DFT results

1. CsRuTeO6 (Imma, no. 74): r2SCAN Bader volume averaged over Cs sites 33.5 Å³, Bader volume averaged over Ru sites 9.7 Å³, Bader volume averaged over Te sites 8.5 Å³, Bader volume averaged over O sites 13.3 Å³
2. Ti2MnB2 (P4/mbm): r2SCAN Bader volume averaged over Ti sites 8.6 Å³, Bader volume averaged over Mn sites 12.9 Å³, Bader volume averaged over B sites 10.8 Å³
3. CuAuSb4 (P21/c, no. 14): r2SCAN Bader volume averaged over Cu sites 14.9 Å³, Bader volume averaged over Au sites 23.7 Å³, Bader volume averaged over Sb sites 26.1 Å³
4. Ba2InAlO5 (P63/mmc, no. 194): r2SCAN Bader volume averaged over Ba sites 25.3 Å³, Bader volume averaged over In sites 11.0 Å³, Bader volume averaged over Al sites 3.4 Å³, Bader volume averaged over O sites 15.8 Å³
5. Tl2PuTe3 (C2/m): r²SCAN+rVV10 Bader volume averaged over Tl sites 31.4 Å³, Bader volume averaged over Pu sites 22.8 Å³, Bader volume averaged over Te sites 41.8 Å³
6. C14H14Cu2I2N4 (P-1, no. 2): r²SCAN+rVV10 Bader volume averaged over Cu sites 14.0 Å³, Bader volume averaged over C sites 9.7 Å³, Bader volume averaged over N sites 12.8 Å³, Bader volume averaged over H sites 6.2 Å³, Bader volume averaged over I sites 48.3 Å³
7. VCo9Al2 (P4/mmm, no. 123): r2SCAN Bader volume averaged over V sites 9.2 Å³, Bader volume averaged over Co sites 12.9 Å³, Bader volume averaged over Al sites 5.5 Å³
8. Pr3Al4Si6 (P-3m1, no. 164): r2SCAN Bader volume averaged over Pr sites 21.5 Å³, Bader volume averaged over Al sites 8.4 Å³, Bader volume averaged over Si sites 29.6 Å³